Calculated properties

Crystal  Case  Method  Remark  E_vac − E_VBM [eV]
Sb2SeTe2  sheet  DFT (r2SCAN)  doubtful  5.60